Calculated properties

Calculations on In3Au (Fm-3m) with hybrid DFT (HSE06) (remark: doubtful: it includes the strain energy of another functional's geometry) yield a formation energy of 0.05 eV per atom.
With DFT (r2SCAN), we obtain for AuCuIr$_{6}$Y$_{8}$ (#139) a formation energy of -0.85 eV per atom.
With DFT (r2SCAN), we obtain for IrRuW$_{2}$ (#12) a formation energy of -0.10 eV per atom.
Calculations on Ni2InGa2 (P-3m1) with MACE-MPA-0 (machine-learned potential) yield a formation energy of -0.27 eV per atom.